Calculated properties

monoclinic AgInO$_{5}$Se (C2/c) was studied in r2SCAN with spin–orbit coupling (remark: The undoped crystal's own electrons and holes change the coefficient by 10 μV/K or more up to 10¹⁹ per cm³ at 900 K, and the second set's often at heavier doping and lower temperature too. Those values, of which some even have their sign reversed, hang on the gap, and on giving electrons and holes the same relaxation time. r2SCAN usually makes a gap too narrow. HSE06 gives these bands a gap of 2.26 eV), where its Seebeck coefficient S (undoped, DOS scattering, 600 K) equals -866 μV/K and its Seebeck coefficient S (undoped, DOS scattering, 900 K) equals -566 μV/K.
rock-salt CdS (Fm$\bar{3}$m) was studied in r2SCAN with spin–orbit coupling (remark: The undoped crystal's own electrons and holes change the coefficient by 10 μV/K or more up to 10¹⁸ per cm³ at 600 K and up to 10¹⁹ at 900 K, and the second set's often at heavier doping and lower temperature too. Those values, of which some even have their sign reversed, hang on the gap, and on giving electrons and holes the same relaxation time. r2SCAN usually makes a gap too narrow. HSE06 gives these bands a gap of 1.23 eV), where its Seebeck coefficient S (undoped, DOS scattering, 600 K) equals -596 μV/K and its Seebeck coefficient S (undoped, DOS scattering, 900 K) equals -399 μV/K.
Within HSE06 with spin–orbit coupling, monoclinic BiAsSe$_{3}$ (P2$_{1}$/m) is found to have a Seebeck coefficient S (undoped, DOS scattering, 300 K) of -211 μV/K, a Seebeck coefficient S (undoped, DOS scattering, 600 K) of -16 μV/K and a Seebeck coefficient S (undoped, DOS scattering, 900 K) of 10 μV/K.
Within HSE06 with spin–orbit coupling, orthorhombic CuYSrTeS$_{2}$ (Cmcm) is found to have a Seebeck coefficient S (undoped, DOS scattering, 900 K) of -59 μV/K.
trigonal Al$_{2}$SrGe$_{2}$ (P$\bar{3}$m1) was studied in r2SCAN with spin–orbit coupling (remark: The undoped crystal's own electrons and holes change the coefficient by 10 μV/K or more up to 10²⁰ per cm³ at 300 K, up to 10²⁰ at 600 K and up to 10²⁰ at 900 K, and the second set's often at heavier doping and lower temperature too. Those values, of which some even have their sign reversed, hang on the overlap, and on giving electrons and holes the same relaxation time. r2SCAN can close a real gap. HSE06 gives these bands no gap), where its Seebeck coefficient S (undoped, DOS scattering, 300 K) equals -20 μV/K, its Seebeck coefficient S (undoped, DOS scattering, 600 K) equals -29 μV/K and its Seebeck coefficient S (undoped, DOS scattering, 900 K) equals -41 μV/K.
SrAgSeF (P4/nmm) was studied in r2SCAN with spin–orbit coupling, where its Seebeck coefficient S (undoped, DOS scattering, 900 K) equals -814 μV/K.
Within r2SCAN with spin–orbit coupling, AgCu2AsS4 (I-42m) (remark: The undoped crystal's own electrons and holes change the coefficient by 10 μV/K or more up to 10¹⁹ per cm³ at 600 K and up to 10²⁰ at 900 K, and the second set's often at heavier doping and lower temperature too. Those values hang on the gap, and on giving electrons and holes the same relaxation time. r2SCAN usually makes a gap too narrow. HSE06 gives these bands a gap of 1.21 eV) is found to have a Seebeck coefficient S (undoped, DOS scattering, 300 K) of -656 μV/K, a Seebeck coefficient S (undoped, DOS scattering, 600 K) of -321 μV/K and a Seebeck coefficient S (undoped, DOS scattering, 900 K) of -203 μV/K.
Within r2SCAN with spin–orbit coupling, trigonal Mo$_{2}$Se$_{3}$S (P3m1) (remark: The undoped crystal's own electrons and holes change the coefficient by 10 μV/K or more up to 10¹⁹ per cm³ at 900 K, and the second set's often at heavier doping and lower temperature too. Those values hang on the gap, and on giving electrons and holes the same relaxation time. r2SCAN usually makes a gap too narrow. HSE06 gives these bands a gap of 1.19 eV) is found to have a Seebeck coefficient S (undoped, DOS scattering, 600 K) of 262 μV/K and a Seebeck coefficient S (undoped, DOS scattering, 900 K) of 223 μV/K.